Simulation summary

compound; symmetry; system; method; remark; result
gaseous GeCl2(C2H4); -; name: dichloro(ethylene)germanium; B2GP-PLYP-D3(BJ)//ωB97X-D3(BJ); not checked against measurements; "vertical ionization energy 9.52 eV; AIE 8.87 eV; vertical electron affinity 0.35 eV; EA (adiabatic) 1.34 eV; VDE (anion) 2.51 eV"
gas-phase dissociation Nb(OEt)3 → Nb(OEt)2 + OEt; -; -; PBE0-D3(BJ)//ωB97X-D3(BJ); "not checked against measurements; a structure keeps a stray imaginary mode"; bond dissociation energy D_0 3.80 eV
transition state of the gas-phase ligand exchange Rh(acac)(cod) + Zn(C2H5)2 → Rh(C2H5)(cod) + Zn(C2H5)(acac); -; "singlet path; acac: acetylacetonate, cod: 1,5-cyclooctadiene"; ωB97X-D3(BJ); -; "bond-forming Zn···O distance 2.11 Å; Mayer bond order of the forming Zn-O bond 0.23"
4H-SiC (space group P6₃mc) in which N replaces 2.78% of the C atoms (1.3×10²¹ cm⁻³); -; periodic array of neutral dopants, site beside 4 Si (hexagonal), at the undoped r2SCAN lattice, site symmetry 3m, no spin-orbit coupling; LAK on r2SCAN geometries; "the same calculation in HSE06 missed its lab check; another form is close in energy, and other methods may prefer it"; "optical effective mass m*_opt from rigidly filling the undoped host's conduction band with as many electrons 0.456 m_e; unscreened plasma energy E_p for an equal density of conduction electrons in the frozen band structure of the undoped crystal 2.02 eV"
fluorinated bixbyite In2O3(111), with 3.4 bridging F per nm², after adsorbing 4.5 HF per nm²; -; 1.78 nm² cell; r2SCAN+rVV10; a rebuilt layer, which a real surface needn't reach; "mean QTAIM (Bader) atomic charge in the starting surface, surface In subsequently bonded to 1 added F 1.97 e; final-state mean Bader charge of surface indium bonded to 1 added F 2.02 e; initial average length of the back bonds to fluorine and oxygen left intact by the modification, for surface indium that binds 1 of the introduced fluorine atoms 2.221 Å; mean bond distance ⟨r⟩ after surface treatment for the surviving backbonds to F and O of a surface In atom with 1 newly attached F 2.184 Å"
gas-phase reaction Al(CH3)2F → Al(CH2)F + CH4; -; -; transition-state theory on ωB97M-V//PBE0-D3(BJ) with Lindemann falloff; this method missed its lab check on main-group rates; log10 of the rate constant in s⁻¹ at 300 °C in 100 Pa of N2 -18.7
reaction H2* + F* → HF* + H* on Ir(111); -; -; harmonic transition-state theory on r2SCAN+rVV10//rev-vdW-DF2; "the same calculation in rev-vdW-DF2 missed its lab check on barriers; a stray imaginary mode, so a lower structure may lie near; no saddle was found on the path"; "base-10 logarithm of the per-site forward rate constant in s⁻¹ at 200 °C and unit coverages 13.0; base-10 logarithm of the per-site forward rate constant in s⁻¹ at 300 °C and unit coverages 13.1; base-10 logarithm of the per-site forward rate constant in s⁻¹ at 400 °C and unit coverages 13.1; log10 of the reverse rate constant in s⁻¹ at 300 °C, per site at unit coverages 7.1"
3C-SiC; F-43m; vanadium (V, which isn't a vacancy) on C's site; DD-RSH-CAM; -; "closest vanadium–carbon distance, charge state +3 2.00 Å; V dopant offset from the lattice site at q = +3 1.54 Å; closest vanadium–carbon distance, charge state +2 2.01 Å; V dopant offset from the lattice site at q = +2 1.48 Å; closest vanadium–carbon distance, charge state +1 2.12 Å; V dopant offset from the lattice site at q = +1 1.30 Å"
a-In–Ga–Zn–O with cation ratio In:Ga:Zn = 3:1:2; -; "O atom (neighbours Zn at 1.99 Å (which has 4 O), In at 2.14 Å (5 O), In at 2.30 Å (5 O), In at 2.39 Å (4 O); 2.97 Å from the defect) at an O vacancy (charge 0; the missing O was bonded to 3 In and 1 Zn; nearest metals Zn at 1.5 Å, In at 2.0 Å, In at 2.4 Å, In at 2.7 Å and In at 3.4 Å)"; r2SCAN with a full core hole; "such values missed their lab check; a learned potential made the glass; includes a lasting rearrangement of the glass"; "change in oxygen K-edge X-ray absorption onset energy from that of the same atom without the defect -0.21 eV; change in oxygen K-edge X-ray absorption centroid energy from that of the same atom without the defect -0.28 eV"
clean GaN(000-1)-(2×2) with Ga adatoms; -; "reaction N2H4(g) → NH2* + NH2* (dissociative adsorption; NH2 goes to the N rest atom and NH2 to the Ga adatom) at an adatom and the nearest rest atom (bare Ga and bare N), 1.05 nm² cell"; r2SCAN+rVV10; not checked against measurements; "E_ads before reaction (negative = bound) -1.88 eV; reaction energy relative to the separated reactants -2.97 eV"
gas-phase reaction MnCp(CO)2(PMe3) → MnCp(CO)2 + PMe3; -; -; a collision-limit estimate on ωB97M-V//PBE0-D3(BJ); "not checked against measurements; unsure, as CCSD(T) disagrees; a ground state's spin is unsure"; "upper-bound log10 k(p→∞) at 200 °C, with k in s⁻¹ -0.2; upper-bound log10 k(p→∞) at 300 °C, with k in s⁻¹ 3.4; upper-bound log10 k(p→∞) at 400 °C, with k in s⁻¹ 6.0"
niobium (Nb); Im-3m; Os_Nb defect; RPBE + defect scattering theory; -; residual resistivity per atomic percent in the dilute limit 1.48 μΩ cm per at.%
gas-phase reaction SiH3(NSi2H6) + NH3 → SiH3(NH2) + disilazane; -; NSi2H6: disilylamido; ωB97M(2)//PBE0-D3(BJ); "not checked against measurements; the barrier from the reactants' complex may be much higher"; one-step activation enthalpy at 298 K relative to the separated reactants 122.4 kJ mol⁻¹
gas-phase dissociative electron attachment e⁻ + ZnMe(tBu) → ZnMe + tBu⁻; -; -; ωB97M-V//ωB97X-D3(BJ); not checked against measurements; 0 K thermochemical limit for the reaction 2.69 eV
monoclinic gallium oxide; -; W_Ga defect, octahedral Ga site, charge +3; PBEsol; -; "W–O interatomic distance (2 closest O neighbours) 1.86 Å; W–O bond-stretching force constant (2 nearest O neighbours) 18.5 eV/Å²; separation between tungsten and its 3rd closest neighbouring oxygen atom 1.92 Å; W–O bond-stretching force constant k (3rd closest O atom) 12.1 eV/Å²; distance between W and its 4th closest O neighbour 1.95 Å; bond-stretching force constant k between W and its 4th closest O atom 10.6 eV/Å²"
SiF3(ads) → SiF2(ads) + F(ads) on Si-terminated IrSi(011) (axes b < a < c); -; -; rev-vdW-DF2; not checked against measurements; energy of reaction with all species adsorbed separately -0.47 eV